Measurements on CdTe (F-43m) find a defect level above the valence band of 1.3 eV (for Cr, single acceptor (0/-)). Cr_Cd in zinc-blende cadmium(II) telluride in F-43m, No. 216 (spin state with total moment 4 μB for defect charge 0 and 5 μB for defect charge -1) was studied in HISS (remark: this method missed its lab check), where its (0/−1) thermodynamic transition level above the valence band edge equals 1.56 eV and its (0/−1) thermodynamic transition level below the conduction band edge equals 0.29 eV.

chd adsorbed on Al/Ru-terminated RuAl(110) (chd: 1,3-cyclohexadiene) was studied in rev-vdW-DF2, where its zero-point energy change on adsorption (ΔZPE) equals 0 eV, its Bader charge on the adsorbate (net) equals -0.45 e, its work function shift on adsorption at 1 adsorbate per 1.01 nm² equals -0.68 eV and its highest harmonic vibrational frequency of the adsorbate equals 3050 cm-1.

gaseous HfCp(NMe2)3 (name: (cyclopentadienyl)tris(dimethylamido)hafnium) was studied in G0W0@ωB97X-D3(BJ)//ωB97X-D3(BJ) (remark: not checked against measurements), where its ionisation energy of occupied level 19, counted from the highest, degenerate levels grouped equals 26.6 eV, its ionisation energy of occupied level 20, counted from the highest, degenerate levels grouped equals 27.0 eV and its ionisation energy of occupied level 21, counted from the highest, degenerate levels grouped equals 39.1 eV.

Within HSE06-D3(BJ)//r²SCAN+rVV10, the reaction O-H* + Ge2H6 → O-GeH3* + GeH4 (first ligand exchange; GeH3 = germyl) on α-cristobalite SiO2(101) at a hydroxyl coverage of 4.9 nm⁻² (one OH per silanol Si) (slab area 1.63 nm² per cell) (remark: not checked against measurements) is found to have an E_ads before reaction (negative = bound) of -0.45 eV, an E_rxn (non-interacting reactants to non-interacting products) of 0.00 eV, a ΔE_rxn (separated reactants → separated products, best site found) of -0.06 eV, a reaction energy ΔEr before product desorption, referenced to the separated reactants of -0.29 eV and an E_des of the gas-phase product of 0.29 eV.

Within PBEsol on HSE06 geometries, Sb_Hf in hafnon (hafnium(IV) silicate) (charge -2, spin 1/2, about D2d symmetry, nucleus: Si with 4 O at 1.61 to 1.63 Å, 3.66 Å from the atom with the most spin, mean of 4 alike) (remark: this charge is never the stable one) is found to have a net spin within the atom's Voronoi cell of 0.001 electrons.

Au_Ti in antiferrodistortive strontium titanium trioxide (spin state with total moment 0 μB for defect charge -1 and 1 μB for defect charge -2) was studied in HISS (remark: one charge is never the lowest (negative U); depends on the cell's size; may include a distortion of the host itself; such values missed their lab check), where its vertical photoionization energy for electron emission from charge state -2 equals 2.50 eV and its Eem^vert (h⁺ capture, initial q = -2) equals 1.55 eV.

Zr_Al–Ti_Al in wurtzite aluminium nitride (charge 0, spin 1, about Cs symmetry, nucleus: Ti with 4 N at 1.99 to 2.10 Å, part of the defect and with the most spin) was studied in HSE06 (remark: transition-metal guests' couplings missed their lab check; the ground state is unsure; the orbital term is left out, and may be large), where its dipolar hyperfine constant T for ⁴⁷Ti (A∥ = a_iso + 2T) equals -4.25 MHz.

Within r²SCAN + one-dimensional multiphonon theory with HSE06 coupling, vanadium on the titanium site in anatase titanium(IV) oxide (spin state with total moment 1 μB for defect charge 0 and 2 μB for defect charge -1) (remark: from an extrapolated curve; such values missed their lab check badly, and real capture can be far faster) is found to have a direct NMP electron capture cross section, 300 K, charge state 0 of 8.5e-16 cm².

Within PBEsol on HSE06 geometries, Co on La's site in hexagonal La2O3 in P-3m1 (charge +3, spin 5/2, about Cs symmetry, nucleus: La with 7 O at 2.35 to 2.69 Å, 3.97 Å from the atom with the most spin, mean of 2 alike) (remark: a lower, rearranged state exists; not a gapped ground state in this method) is found to have a net spin within the atom's Voronoi cell of 0.008 electrons.

An ordered monolayer of the carboxylic acid C12H22O2 (R-COOH → RCOO* + ½ H2, R = undec-10-enyl) on clean Ta(110) single-crystal surface (areal density 3.72 nm⁻², 2-molecule supercell) was studied in BEEF-vdW on rev-vdW-DF2 geometries (remark: not checked against measurements; a carboxylate has bent over, and binds through its carbon too), where its per-molecule reaction energy ΔEr (from the uncoated surface and gaseous reactant, ΔEr < 0 favorable) equals -3.59 eV.

Ir_Si in beta-trisilicon tetranitride in P63/m, No. 176 (charge -1, spin 1, about Cs symmetry, nucleus: N with 2 Si at 1.66 Å and 1 Ir at 2.03 Å, 2.03 Å from the atom with the most spin, mean of 2 alike) was studied in r²SCAN on HSE06 geometries (remark: the ground state is unsure; in a test radical the isotropic part was over 25% off the all-electron value), where its isotropic ¹⁴N hfcc equals 8.92 MHz and its dipolar hyperfine coupling T of ¹⁴N (A∥ = A_iso + 2T) equals 2.39 MHz.

Within r²SCAN, an O atom (bonded to 1 In and 3 Zn; 3.44 Å from the defect) at an O vacancy with one H 2.9 Å away (charge -1; as H on metal; the missing O was bonded to 4 Zn; the metals nearest to the vacant site are Zn at 1.1 Å, Zn at 1.6 Å, Zn at 2.2 Å, Zn at 3.2 Å and Zn at 3.3 Å) in a-InGaZnO (In:Ga:Zn = 1:1:4) (remark: such values missed their lab check; a learned potential made the glass; metals trap two of the electrons, and in HSE06 such forms are almost never as stable as charge +1; includes a lasting rearrangement of the glass) is found to have a C_Q(¹⁷O) of 2.64 MHz and a η (EFG) of 0.47.

N_O–Al_Hf in HfO2 (hafnium(IV) oxide) in Pca21, No. 29 (charge +3, spin 1/2, on the O site with 3 Hf at a mean 2.10 Å, about C1 symmetry, nucleus: Hf with 7 O at 2.06 to 2.29 Å, 3.08 Å from the atom with the most spin) was studied in DD-PBE0 on HSE06 geometries (remark: the electron may be partly the host's own; the isotropic part lacks core polarization), where its A_iso(¹⁷⁷Hf) equals 20.7 MHz and its ¹⁷⁷Hf anisotropic hyperfine parameter b (A∥ = a + 2b) equals 2.89 MHz.

Within RPBE//rev-vdW-DF2, the reaction Ir(EtCp)(cod)* → Ir(EtCp)* + cod* on Ir(111) precovered with 3.7 CO per nm² (1.61 nm² cell, cod: 1,5-cyclooctadiene) (remark: the barrier may be too high, as the path starts above the reactants' lowest state; a lower path, on which other bonds change too, may exist; DFT didn't follow the whole path; the reactant is unbound in this method, so this means little) is found to have an intrinsic activation energy of the surface step, from the adsorbed reactant of 2.49 eV.

Within r²SCAN ΔSCF on r²SCAN+rVV10 geometries, a C atom (bonded to 3 F and C; C-F 1.34 to 1.35 Å, C-C 1.53 Å) of intact adsorbed hexafluoroacetylacetone (enol) on bare GaAs(110) surface (coverage 0.74 × 10¹⁴ cm⁻²) (remark: not checked against measurements) is found to have a shift in C 1s binding energy from that of C bonded to 3 F and C in hexafluoroacetylacetone vapor (1.32, 1.34, 1.35 and 1.54 Å from its non-hydrogen neighbors) of -2.18 eV, an initial-state part of the C 1s shift (relative to C bonded to 3 F and C in gaseous Hhfac, 1.32, 1.34, 1.35 and 1.54 Å from its heavy neighbours) of -0.92 eV and a final-state (screening) part of the C 1s shift (relative to C bonded to 3 F and C in gaseous Hhfac, 1.32, 1.34, 1.35 and 1.54 Å from its heavy neighbours) of -1.26 eV.

The band of the C-H stretch of CH2 bonded to C and N (the higher in wavenumber of 2 such; one mode per cell) at the reacting site after the step Hf(NEtMe)4 → Hf(NEtMe)3* + NEtMe* on bare Ge(100), with buckled dimers (p(2×2)) (1.3 nm² cell) was studied in PBEsol (remark: not checked against measurements; another conformer than in r2SCAN+rVV10; the product may have lower forms), where its IR intensity per cell from the dynamic dipole normal to the surface equals 0.0 km/mol.

Within HSE06 ΔSCF on r²SCAN geometries, a Zn atom (with a share of the trapped electrons; neighbours O at 2.02, 2.08 and 2.10 Å; nearest metal Zn at 2.43 Å; 1.63 Å from the defect) at an O vacancy (charge 0; the missing O was bonded to 1 In, 1 Ga and 2 Zn; nearest metals Zn at 1.6 Å, Zn at 1.6 Å, In at 2.0 Å, Ga at 2.3 Å and Zn at 3.3 Å) in a-InGaZnO (In:Ga:Zn = 2:1:3) (remark: not checked against measurements; a learned potential made the glass) is found to have a XPS chemical shift ΔEb of the Zn 2p level relative to its mean in the defect-free film of -0.05 eV.

Va_O–Zr_Y in cubic yttrium sesquioxide in Ia-3, No. 206 (charge 0, spin 1/2, on the Y site with 6 O at a mean 2.28 Å, about C1 symmetry, nucleus: O with 4 Y at 2.26 to 2.31 Å, 5.73 Å from the atom with the most spin) was studied in HSE06, where its p-orbital spin population in the atom's PAW sphere equals 0.006 electrons.

Within r²SCAN, the C54 TiSi2(001)/wurtzite AlN(000-1) (N-terminated) coincidence interface with S at a substitutional Ti site (on Ti site 2.5 Å from the interface plane, solute coverage 1 atom/0.79 nm², coincidence of 4:9 surface cells, twist angle 0.1°, in-plane strain in AlN of 2.5% and 1.9%, axes ordered a < b < c) (remark: not checked against measurements; an idealized interface, with no sites tried inside the AlN; the solute relaxes over 1 Å off that site) is found to have an impurity segregation energy with respect to a substitutional lattice site in bulk TiSi2 (negative if bound) of -2.24 eV.

Al_Zn–Ag_Zn in sphalerite (zinc monosulfide) (most favourable atomic arrangement for each defect charge) was studied in r²SCAN (remark: not checked against measurements), where its algebraically smallest eigenvalue of Pij, the elastic dipole tensor, in the +1 charge state with EF at the valence-band edge (positive if the crystal expands) equals 1.9 eV, its second-largest principal value of the elastic dipole tensor Pij at q = +1 with the Fermi level at the valence band edge (positive sign for expansion) equals 5.4 eV and its largest principal value of the elastic dipole tensor in charge state +1 with the Fermi level at the VBM (positive for lattice expansion) equals 5.9 eV.

Ru self-diffusion along the coincidence interface of Ru(0001) with Al-terminated α-Al2O3(0001) (coincidence-site match of 3:1 surface cells, θ = 30°, Al2O3 strain -1.6%, -1.6%) was studied in PBEsol (remark: the same calculation in r2SCAN missed its lab check; an idealized interface; the cell's two interfaces act on each other across the thin layer), where its Ru SIA migration energy along [2-1-10] equals 1.57 eV and its Ru SIA migration energy along [01-10] equals 1.57 eV.

The reaction Ga(C2H5)3(g) + H* → Ga(C2H5)2* + C2H6(g) (exchange with a surface group; the molecule's C atom bonds to the surface group's H atom, and the rest of the molecule stays on the surface) at a surface P atom on H-covered, 2×2-reconstructed GaP(001) surface (dimers with one H each, 1.18 nm² simulation cell) was studied in transition-state theory on r²SCAN+rVV10 (remark: not checked against measurements), where its log10[k(400 °C)/s⁻¹], starting from the adsorbed state equals 6.7, its log10[k(550 °C)/s⁻¹], starting from the adsorbed state equals 7.8 and its log10[k(700 °C)/s⁻¹], starting from the adsorbed state equals 8.5.

Within r²SCAN+rVV10, the initially bare Cu2O(111) surface at HBr coverage of 0.8 nm⁻² (1.24 nm^2 surface supercell) (remark: a rebuilt layer, which a real surface needn't reach; from a provisional projection; its electronic state is in doubt) is found to have an ICOHP(H-O), mean for added H bonded to 1 O of -9.34 eV and a mean H-O bond order (ICOBI) for added H bonded to 1 O of 0.80.

Within HSE06, F_i–Pt_Si in diamond cubic elemental silicon (net magnetization 0 μB (q = +1), 1 μB (q = 0), metastable geometry for q = +1) (remark: such values missed their lab check) is found to have an emission linewidth at 0 K for electron capture by the +1 charge state of 0.11 eV and a full width at half maximum of the emission band at 0 K for hole capture at charge 0 of 0.11 eV.